DFT results

Within r2SCAN, FeMo20Si42 in P2, #3 is found to have a maximum on-site magnetic moment of 2.03 μB, a μ_0M_s of 0.00 T and an energy by which FM order is favored over the best competing order of -16 meV per magnetic atom. HfRbAsSe in P4/nmm, #129 was studied in r2SCAN, where its mass per unit volume equals 5.35 g/cc, its energy relative to competing phases equals 35 meV atom⁻¹ and its E_coh per atom equals 4.39 eV/atom. Cu2Sr8Li2NaSi4I2Cl3 in R-3m, #166 was studied in r2SCAN+rVV10, where its mass per unit volume equals 3.71 g/cc, its energy relative to competing phases equals 15 meV atom⁻¹ and its E_coh per atom equals 3.63 eV/atom. The (001) surface of Fe2Co3 in I4/mmm was studied in r2SCAN, where its surface energy per unit area equals 2.8 J m⁻².